cubic BeSe in F-43m, under (111)[11-2] shear, all other stress components relaxed
functional: r2SCAN
shortest interatomic distance d(Be–Se) at the highest stress for pairs that were neighbours before straining: 2.2 Å
d_max(Be–Se) at peak stress over pairs that are neighbors at zero strain: 2.43 Å